Relaxed structures from a DFT study of the aqueous equilibrium [Mo(H2O)6]³⁺ + C5H7O2⁻ ⇌ [Mo(C5H7O2)(H2O)4]²⁺ + 2 H2O; ligand, in any protonation state: acetylacetonate

They can include metastable forms and fragments. Learned potentials proposed many of the starting structures.

A dissolved species (5 C, 15 H, 1 Mo and 6 O atoms, charge +2, quartet), relaxed in B3LYP-D4 in a continuum of water:
27
pbc="F F F"
Mo -1.202 -0.518 -0.227
C 1.528 2.744 -1.135
C 1.054 1.464 -0.517
O -0.146 1.112 -0.836
C 1.89 0.731 0.341
C 1.564 -0.478 0.975
C 2.555 -1.164 1.864
O 0.428 -1.081 0.852
H 0.849 3.561 -0.839
H 2.553 2.993 -0.838
H 1.471 2.66 -2.233
H 2.883 1.137 0.529
H 2.119 -1.279 2.871
H 3.5 -0.613 1.934
H 2.747 -2.179 1.478
O -0.508 -1.692 -1.894
O -2.925 0.08 -1.419
O -1.951 0.537 1.494
O -2.402 -2.24 0.388
H -2.585 -2.339 1.339
H -1.294 0.995 2.048
H -3.058 1.027 -1.596
H -0.929 -1.526 -2.756
H -3.797 -0.285 -1.188
H -2.675 1.17 1.347
H -2.12 -3.116 0.074
H 0.452 -1.702 -2.055

A dissolved species (5 C, 15 H, 1 Mo and 6 O atoms, charge +2, quartet), relaxed in B3LYP-D4 in a continuum of water:
27
pbc="F F F"
Mo -0.012 0.111 1.314
C 1.509 1.755 -2.414
C 0.766 0.814 -1.515
O 0.848 1.081 -0.253
C 0.044 -0.265 -2.049
C -0.692 -1.209 -1.313
C -1.411 -2.324 -2.008
O -0.805 -1.199 -0.027
H 1.119 2.776 -2.268
H 1.419 1.476 -3.47
H 2.572 1.771 -2.124
H 0.058 -0.383 -3.131
H -1.027 -3.288 -1.635
H -1.291 -2.279 -3.097
H -2.482 -2.282 -1.751
O -0.932 -0.94 2.989
O 0.831 1.471 2.804
O 1.713 -1.164 1.513
O -1.717 1.418 1.162
H -1.108 -0.444 3.807
H -1.722 -1.482 2.817
H 0.422 2.351 2.884
H 1.792 1.62 2.784
H 2.187 -1.158 2.364
H 2.393 -1.095 0.819
H -2.562 1.094 1.521
H -1.914 1.775 0.277

A dissolved species (5 C, 15 H, 1 Mo and 6 O atoms, charge +2, quartet), relaxed in B3LYP-D4 in a continuum of water:
27
pbc="F F F"
Mo 0.974 0.091 0.876
C -0.373 1.401 -3.045
C -0.433 0.704 -1.721
O 0.615 0.847 -0.977
C -1.565 -0.041 -1.355
C -1.737 -0.742 -0.15
C -2.998 -1.507 0.115
O -0.857 -0.789 0.794
H -1.284 1.246 -3.636
H -0.22 2.48 -2.879
H 0.5 1.034 -3.609
H -2.384 -0.082 -2.072
H -3.464 -1.128 1.039
H -3.711 -1.43 -0.715
H -2.748 -2.566 0.29
O 0.06 1.801 1.82
O 1.374 -0.724 2.864
O 2.908 1.099 1
O 1.913 -1.611 -0.052
H 0.624 2.579 1.973
H -0.759 2.133 1.412
H 0.762 -1.4 3.204
H 2.272 -1.042 3.061
H 3.403 1.048 1.836
H 3.551 0.926 0.291
H 2.076 -2.392 0.505
H 1.501 -1.939 -0.87

A dissolved species with 12 outer waters (5 C, 39 H, 1 Mo and 18 O atoms, charge +2, quartet), relaxed in B3LYP-D4 in a continuum of water:
63
pbc="F F F"
Mo 0.663 0.141 0.309
C 2.707 3.813 -0.953
C 2.52 2.485 -0.282
O 1.354 1.947 -0.441
C 3.567 1.908 0.45
C 3.541 0.664 1.111
C 4.751 0.177 1.852
O 2.526 -0.124 1.137
H 1.926 4.51 -0.608
H 3.697 4.241 -0.755
H 2.573 3.691 -2.04
H 4.495 2.474 0.506
H 4.485 0.021 2.91
H 5.592 0.878 1.784
H 5.053 -0.802 1.447
O 1.316 -0.705 -1.536
O -1.279 0.305 -0.532
O 0.085 1.166 2.087
O -0.109 -1.703 1.18
H -1.009 -1.528 1.579
H 0.445 0.82 2.96
H -1.856 1.104 -0.567
H 0.816 -0.375 -2.342
H -1.717 -0.472 -0.988
H -0.882 1.363 2.19
H -0.254 -2.462 0.545
H 1.499 -1.682 -1.64
O -2.37 -1.799 -1.658
H -2.53 -1.6 -2.608
H -3.236 -1.875 -1.186
O -0.668 -3.59 -0.618
H -1.12 -4.395 -0.324
H -1.343 -3.041 -1.098
O -2.557 1.651 2.065
H -2.986 2.208 2.732
H -2.669 2.11 1.204
O 1.174 0.207 4.285
H 0.604 0.227 5.068
H 1.291 -0.753 4.067
O 0.028 0.389 -3.586
H -0.232 1.263 -3.22
H -0.809 -0.057 -3.835
O 1.486 -2.345 3.382
H 0.925 -2.227 2.583
H 1.051 -3.041 3.897
O -0.478 2.868 -2.257
H 0.224 2.646 -1.6
H -0.178 3.679 -2.695
O -4.418 -1.865 0.115
H -4.792 -2.733 0.328
H -3.818 -1.651 0.868
O -2.613 2.652 -0.57
H -1.922 2.936 -1.219
H -3.453 2.664 -1.053
O -2.576 -1.129 2.089
H -2.641 -0.145 2.129
H -2.794 -1.44 2.981
O 1.788 -3.307 -1.717
H 0.899 -3.591 -1.392
H 1.847 -3.63 -2.629
O -2.345 -1.003 -4.29
H -3.07 -0.455 -4.632
H -2.207 -1.684 -4.968

A dissolved species with 12 outer waters (5 C, 39 H, 1 Mo and 18 O atoms, charge +2, quartet), relaxed in B3LYP-D4 in a continuum of water:
63
pbc="F F F"
Mo 0.398 0.467 -0.139
C 1.604 4.381 -1.702
C 1.725 3.08 -0.968
O 0.707 2.295 -1.065
C 2.888 2.783 -0.237
C 3.154 1.604 0.476
C 4.475 1.432 1.166
O 2.337 0.609 0.584
H 0.725 4.928 -1.322
H 2.498 5.005 -1.592
H 1.421 4.179 -2.769
H 3.671 3.539 -0.239
H 4.307 1.128 2.211
H 5.078 2.347 1.135
H 5.033 0.616 0.678
O 1.148 -0.593 -1.846
O -1.568 0.452 -1.018
O -0.243 1.529 1.588
O -0.061 -1.367 0.907
H -0.958 -1.338 1.369
H 0.011 1.172 2.49
H -1.965 1.348 -1.137
H 0.434 -0.869 -2.491
H -2.29 -0.207 -0.782
H -1.178 1.88 1.621
H -0.029 -2.23 0.403
H 1.7 -1.399 -1.651
O -0.951 -1.101 -3.404
H -1.402 -0.396 -2.904
H -1.349 -1.925 -3.037
O 1.436 -1.914 3.172
H 0.876 -1.811 2.368
H 1.066 -2.672 3.649
O -5.937 -0.93 -1.33
H -6.019 -0.216 -1.983
H -6.522 -0.663 -0.603
O -2.434 -1.322 2.03
H -2.929 -1.349 1.174
H -2.616 -0.447 2.406
O 0.487 0.573 3.95
H 0.886 -0.316 3.792
H 1.199 1.108 4.332
O -2.663 2.618 1.468
H -2.574 2.895 0.528
H -3.392 1.978 1.473
O 3.456 -1.878 1.179
H 3.13 -0.967 1.005
H 2.912 -2.154 1.944
O -3.366 -1.389 -0.508
H -4.29 -1.218 -0.815
H -3.012 -2.135 -1.049
O -1.986 3.107 -1.176
H -1.009 3.11 -1.271
H -2.337 3.628 -1.914
O -2.031 -3.244 -2.032
H -2.407 -4.051 -2.414
H -1.26 -3.528 -1.482
O 0.113 -3.671 -0.421
H 0.153 -4.451 0.153
H 1.03 -3.535 -0.77
O 2.535 -2.79 -1.164
H 3.23 -3.169 -1.722
H 2.957 -2.546 -0.293
